Calculated properties

InSbSe in P3̄m1 was studied in r²SCAN+rVV10, where its bulk modulus equals 25 GPa.
BaNi₂P₂ in I4/mmm was studied in r2SCAN, where its density equals 5.73 g/cm³, its energy above competing phases equals -5 meV/atom, its cohesive energy equals 4.51 eV/atom and its states at Fermi level equals 0.66 per eV per atom.
A (101̄) slab of Nb₃SeS₃ in P2₁/m was studied in r²SCAN+rVV10, where its surface energy equals 0.95 J/m2.
Within r²SCAN+rVV10, SrSn2P2 in R-3m is found to have a free path beyond which half of the heat is carried at 300 K by the Boltzmann equation in r2SCAN of 36.9 nm and a share of the heat-carrying phonons' scattering that is by four-phonon collisions at 300 K by the Boltzmann equation in r2SCAN of 17.1 %.
Within r²SCAN+rVV10, a (100) slab of CsAsTe₂ in P2₁/c is found to have a surface energy of 0.19 J/m2.
Within r2SCAN, Ti₃PdAl₄ in P4/mmm is found to have an energy of formation of -0.56 eV/atom.
Hf5Ge3 in P63/mcm was studied in PBEsol, where its bulk modulus equals 143 GPa.
Within r2SCAN, K₃Nb₈O₂₁ in P6₃/mcm is found to have an energy of formation of -2.84 eV/atom.
Within Boltzmann equation in r²SCAN, CuZn₂AlS₄ in I4̄ (temperature: 300) is found to have a mean lattice thermal conductivity at 300 K by the Boltzmann equation in r2SCAN of 12.10 W/(m K), a lattice thermal conductivity in r2SCAN at 300 K in the worst direction of 12.08 W/(m K), a ratio of the lattice thermal conductivity in r2SCAN at 300 K in the best direction to that in the worst of 1, a mean width of the phonons, as a share of their frequency, in r2SCAN at 300 K of 2.1 % and a share of the lattice thermal conductivity that is tunnelling between modes at 300 K by the Boltzmann equation in r2SCAN of 1.00 %.
Within phonons alone in r²SCAN, at 300 K, Nb₂VC₂ in C2/m is found to have a mean free path of electrons at 300 K in r2SCAN, with any correction for spin-orbit coupling of 6.0 nm and a phonon-limited resistivity at 300 K in r2SCAN, with any correction for spin-orbit coupling of 26.31 μΩ cm.
PdGeTe₄ in P2/m was studied in Ziman's formula (on r²SCAN's electron-phonon coupling, with PBEsol's spin-orbit correction), where its rise of the phonon-limited resistivity with temperature at 300 K in r2SCAN, with any correction for spin-orbit coupling equals 0.343 % per K.
Cr₃Rh₇ in Amm2 was studied in r2SCAN, where its energy of formation equals -0.10 eV/atom.